First-principles data

harmonic transition-state theory on rev-vdW-DF2 run on reaction HCOOH* → HCO* + OH* on Mo(110) precovered with 1.1 PhMe per nm², surface cell area 1.75 nm² (remark: this method missed its lab check on clean surfaces' barriers) finished: log10(k1/s⁻¹), forward step, T = 200 °C = 10.4, log10(k1/s⁻¹), forward step, T = 300 °C = 10.9, log10(k1/s⁻¹), forward step, T = 400 °C = 11.3, base-10 logarithm of the per-site reverse rate constant in s⁻¹ at 300 °C and unit coverages = -2.8